First-principles data

β-Si3N4(0001) (6.0 NH2/nm², 6.0 NH/nm²), O atom (in a molecule with no bond to the surface; bonded to C and Hf; O-C 1.42 Å, O-Hf 1.91 Å) of intact adsorbed Hf(OtBu)4, coverage 0.67 × 10¹⁴ cm⁻²
functional: HSE06 ΔSCF on r2SCAN+rVV10 geometries
remark: not checked against measurements
core-level O 1s binding-energy shift (relative to O bonded to C and Hf in gaseous Hf(OtBu)4): -0.11 eV

α-cristobalite SiO2(101) slab with single (Q3) silanols at a coverage of 4.9 nm⁻², O atom (in C7H17HfN2O2; bonded to C and Hf; one of 2 alike) of the adsorbed product of the step O-Hf(NEtMe)3* + HCOOH → O-Hf(NEtMe)2(O2CH)* + HNEtMe (earlier: Hf(NEtMe)4 binds at O-H and loses NEtMe as HNEtMe), coverage 0.61 × 10¹⁴ cm⁻²
functional: r2SCAN ΔSCF on r2SCAN+rVV10 geometries
remark: not checked against measurements; the product may have lower forms; less sure, as electrons probably drifted into a level that the hole pulls down
core-level O 1s binding-energy shift (relative to O bonded to C in gaseous HCOOH): -0.41 eV
final-state (screening) part of the O 1s shift (relative to O bonded to C in gaseous HCOOH): -1.57 eV

hydroxyl-covered monoclinic HfO2(001) with a bridging OH density of 7.6 × 10¹⁴ cm⁻², O atom (bonded to Mo, and to Hf of the surface) of intact adsorbed MoO2Cl2, coverage 0.95 × 10¹⁴ cm⁻²
functional: PBEsol ΔSCF on r2SCAN+rVV10 geometries
remark: not checked against measurements
core-level O 1s binding-energy shift (relative to O bonded to Mo in gaseous MoO2Cl2): -2.29 eV

beta-Ga2O3 (C2/m), Pt on Ga's site, charge -1, on the Ga site with 6 O at 1.94 to 2.07 Å, atom: O with 3 Ga at 1.88 to 2.08 Å and 1 Pt at 2.07 Å, 2.1 Å from the defect
functional: HSE06 ΔSCF on r2SCAN geometries
remark: such values missed their lab check
core-level O 1s binding-energy shift (relative to the same site in the perfect crystal): -0.03 eV
core-level O 1s binding-energy shift (relative to the mean over O's sites in the perfect crystal): 0.07 eV

amorphous InGaZnO_x (In/Ga/Zn molar ratio 5/1/3), O atom (neighbours Zn at 1.92 Å (which has 4 O), In at 2.06 Å (5 O), In at 2.18 Å (5 O), In at 2.59 Å (4 O); 3.6 Å from the defect) at an O vacancy (charge 0; the missing O was bonded to 2 In, 1 Ga and 1 Zn; nearest metals In at 1.7 Å, In at 1.9 Å, Zn at 2.6 Å, Ga at 3.2 Å and Ga at 3.3 Å)
functional: HSE06 ΔSCF on r2SCAN geometries
remark: not checked against measurements; a learned potential made the glass
core-level O 1s binding-energy shift (relative to its element's mean in the defect-free film): -0.47 eV

amorphous In-Ga-Zn oxide (In:Ga:Zn = 3:1:1), O atom (neighbours Ga at 1.79 Å (which has 4 O), In at 2.06 Å (4 O), Zn at 2.08 Å (5 O); 3.28 Å from the defect) at an O vacancy holding one H (charge -1; as H on metal; the missing O was bonded to 3 In and 1 Ga; nearest metals Ga at 1.6 Å, In at 1.8 Å, In at 2.3 Å, In at 2.7 Å and In at 3.4 Å)
functional: r2SCAN ΔSCF
remark: not checked against measurements; a learned potential made the glass; metals trap two of the electrons, and in HSE06 such forms are almost never as stable as charge +1; without the cell's charged background, about 0.2 eV higher per unit of positive charge
core-level O 1s binding-energy shift (relative to its element's mean in the defect-free film): -0.11 eV

Pt(111)/a-ZrO2/Pt(111), O atom (bonded to 3 Zr at 2.04 to 2.16 Å; 4.5 Å into the amorphous ZrO2 from the electrode's outer plane) in a stack
functional: LAK ΔSCF on r2SCAN geometries
remark: atoms' shifts narrowly missed their lab check; one small model of the interface; the shift's zero is unsure by a few tenths of an eV
core-level O 1s binding-energy shift (relative to the mean line 3 to 5.5 Å from the metal in the amorphous ZrO2): 0.08 eV

amorphous In-Zn oxide (In:Zn = 1:3), O atom (neighbours Zn at 2.06 Å (which has 3 O), In at 2.12 Å (5 O), In at 2.17 Å (5 O), In at 2.33 Å (6 O); 2.72 Å from the defect) at an O vacancy (charge 0; the missing O was bonded to 1 In and 3 Zn; nearest metals Zn at 1.6 Å, Zn at 1.8 Å, Zn at 1.8 Å, In at 2.6 Å and Zn at 3.1 Å)
functional: r2SCAN ΔSCF
remark: not checked against measurements; a learned potential made the glass
core-level O 1s binding-energy shift (relative to its element's mean in the defect-free film): -0.12 eV

a-Ga-Zn-O (cation ratio Ga:Zn = 2:1), O atom (of those within 4 Å) whose 1s level changes most at an O vacancy holding one H (charge +1)
functional: LAK ΔSCF on r2SCAN geometries
remark: not checked against measurements; a learned potential made the glass; without the cell's charged background, about 0.2 eV higher per unit of positive charge; some sites include a lasting rearrangement of the glass
core-level O 1s binding-energy shift (relative to its element's mean in the defect-free film, mean over 25 sites): 0.23 eV
core-level O 1s binding-energy shift (relative to its element's mean in the defect-free film, lowest of 25 sites): -0.86 eV
core-level O 1s binding-energy shift (relative to its element's mean in the defect-free film, highest of 25 sites): 1.19 eV
core-level O 1s binding-energy shift (relative to its element's mean in the defect-free film, mean over the 7 sites where it's bonded to 2 Ga and 1 Zn): -0.04 eV
core-level O 1s binding-energy shift (relative to its element's mean in the defect-free film, mean over the 3 sites where it's bonded to 2 Ga and 2 Zn): 0.49 eV
core-level O 1s binding-energy shift (relative to its element's mean in the defect-free film, mean over the 8 sites where it's bonded to 3 Ga): 0.69 eV

amorphous Al2O3 film on amorphous InGaZn4O7, O atom (bonded to 1 H at 0.97 Å, 3 Zn at 2.07 to 2.27 Å and 1 In at 2.39 Å; bonded to the added H; 7.0 Å into the amorphous InGaZn4O7 from the interface) at N on O's site with added H (charge +5; spin moment 1 μB; 6.7 Å into the amorphous InGaZn4O7 from the interface) in a stack
functional: r2SCAN ΔSCF on HSE06 geometries
remark: atoms' shifts narrowly missed their lab check; one small model of the interface; the mean of any spin-split line; includes a wider rearrangement of the stack; an unsure alignment; atoms move off their sites
core-level O 1s binding-energy shift (relative to the mean line inside the amorphous InGaZn4O7 without the defect): 2.11 eV

TiN(001)/m-ZrO2(010)/TiN(001) stack with 5.5 extra O atoms per nm², O atom (bonded to 2 Zr at 1.99 to 2.18 Å and 1 La at 2.19 Å; bonded to the added La; 2.6 Å into the monoclinic ZrO2(010) from the electrode's outer plane) at La on Ti's site (0.6 Å outside the electrode's outer plane) in a stack
functional: PBEsol ΔSCF on r2SCAN geometries
remark: atoms' shifts narrowly missed their lab check; one small model of the interface; the shift's zero is unsure by a few tenths of an eV
core-level O 1s binding-energy shift (relative to the mean line 3 to 5.5 Å from the metal in the monoclinic ZrO2(010) without the defect): -0.69 eV
initial-state part of the O 1s shift (relative to the mean line 3 to 5.5 Å from the metal in the monoclinic ZrO2(010) without the defect): -0.51 eV
final-state (screening) part of the O 1s shift (relative to the mean line 3 to 5.5 Å from the metal in the monoclinic ZrO2(010) without the defect): -0.18 eV

ZrO2/SiO2 on Si(001), O atom (bonded to 2 Si at 1.64 to 1.67 Å with an angle of 141°; 3.4 Å from the defect's centre; 1.0 Å into the amorphous SiO2 from the Si/SiO2 interface at the channel's upper face) at a Si dangling bond (backed by three Si) (charge 0; spin moment 1 μB; 0.6 Å into the Si from the Si/SiO2 interface at the channel's upper face) in a stack
functional: r2SCAN ΔSCF on HSE06 geometries
remark: atoms' shifts narrowly missed their lab check; one small model of the interface; the mean of any spin-split line
core-level O 1s binding-energy shift (relative to the same atom without the defect): -0.02 eV